When the (110) surface of PdNi2Al3 [P4/mmm] (4.1 Å film) is calculated with DFT (PBEsol), the N(E) within ~0.2 eV of E_F is 0.599 states/eV per atom. When Ni3Cu(010) [C2/m] (t_film = 7.4 Å) is calculated with DFT (PBEsol), the N(E) within ~0.2 eV of E_F is 1.421 states/eV per atom, the spin polarisation near the Fermi level is -77.59 % and the maximum site-projected spin moment is 0.705 μ_B. We ran DFT (r2SCAN) on the (001) surface of Ag2ClF2 [Fddd] (4.7 Å film) and found that its N(E) within ~0.2 eV of E_F is 0.445 states/eV per atom. We ran DFT (PBEsol) on BaPd2Ga(11-20) [P63/mmc] (t_film = 8.8 Å) and found that its N(E) within ~0.2 eV of E_F is 0.499 states/eV per atom. When the (110) surface of AgCu9 [Pmmm] (4.2 Å film) is calculated with DFT (PBEsol), the N(E) within ~0.2 eV of E_F is 0.330 states/eV per atom. We ran hybrid DFT (HSE06) on PdZn5(010) [Amm2] (t_film = 5.6 Å) (remark: doubtful) and found that its N(E) within ~0.2 eV of E_F is 0.335 states/eV per atom. We ran DFT (PBEsol) on Co2PtNi2(10-11) [R-3m] (t_film = 6.7 Å) and found that its N(E) within ~0.2 eV of E_F is 1.360 states/eV per atom, its spin polarisation near the Fermi level is -70.38 % and its maximum site-projected spin moment is 1.972 μ_B. We ran rev-vdW-DF2 on cubic titanium trialuminide(111) (t_film = 4.6 Å) and found that its N(E) within ~0.2 eV of E_F is 0.907 states/eV per atom. When Sr2PbGe2 [Cmmm] is calculated with hybrid DFT (HSE06), the N(E) within ~0.2 eV of E_F is 0.318 states/eV per atom. When the (110) surface of PtNi5 [P4/mmm] (5.5 Å film) is calculated with hybrid DFT (HSE06) (remark: doubtful: the run may have ended in a false, metastable or unconverged electronic or spin state), the N(E) within ~0.2 eV of E_F is 0.285 states/eV per atom, the spin polarisation near the Fermi level is -32.97 % and the maximum site-projected spin moment is 1.124 μ_B. We ran r²SCAN+SOC on Pd3Au(100) [I4/mmm] (t_film = 7.9 Å) and found that its N(E) within ~0.2 eV of E_F is 1.506 states/eV per atom. We ran DFT (PBEsol) on V2AuS4(100) [Imm2] (t_film = 7.8 Å) and found that its N(E) within ~0.2 eV of E_F is 0.675 states/eV per atom. When Ta4AlSi [I422] is calculated with SOGGA, the N(E) within ~0.2 eV of E_F is 0.619 states/eV per atom. When a (100) surface slab of SrRhZn (roughly 9 angstroms thick, using the ordered phase's crystallographic axes, outermost rhodium atoms replaced by ruthenium) is calculated with hybrid DFT (HSE06), the N(E) within ~0.2 eV of E_F is 0.347 states/eV per atom, the spin polarisation near the Fermi level is 42.23 % and the maximum site-projected spin moment is 1.070 μ_B. We ran DFT (r2SCAN) on ScHfZnIn(110) [P4mm] (t_film = 6.7 Å) and found that its N(E) within ~0.2 eV of E_F is 0.928 states/eV per atom. When the (110) surface of Zr2TiAl [Fm-3m] (9.5 Å film) is calculated with DFT (r2SCAN), the N(E) within ~0.2 eV of E_F is 0.603 states/eV per atom, the spin polarisation near the Fermi level is -5.02 % and the maximum site-projected spin moment is 1.567 μ_B. When WIr3 [Pm-3m] is calculated with DFT (r2SCAN), the N(E) within ~0.2 eV of E_F is 0.663 states/eV per atom and the Fermi-surface average of v_F is 4.715 10⁵ m/s. We ran DFT (LDA) on CoPt2Ni2Si4 [P3m1] and found that its N(E) within ~0.2 eV of E_F is 0.473 states/eV per atom. We ran DFT (r2SCAN) on Ti4CoSn(101) [P4/mcc] (t_film = 4.0 Å) and found that its N(E) within ~0.2 eV of E_F is 1.204 states/eV per atom. We ran HISS on Pt5NiGe4 [Amm2] and found that its N(E) within ~0.2 eV of E_F is 0.299 states/eV per atom. When Ti3CN2(100) [P4/nmm] (t_film = 7.5 Å) is calculated with hybrid DFT (HSE06), the N(E) within ~0.2 eV of E_F is 0.297 states/eV per atom. We ran HISS on Sn3Se4 [C2/m] and found that its N(E) within ~0.2 eV of E_F is 0.331 states/eV per atom. We ran AM05 on SrNiCu2 [R3m] and found that its N(E) within ~0.2 eV of E_F is 0.447 states/eV per atom and its Fermi-surface average of v_F is 5.440 10⁵ m/s. We ran HISS on an ultrathin sheet of AgBrCl [Cm] (1L) and found that its N(E) within ~0.2 eV of E_F is 0.849 states/eV per atom.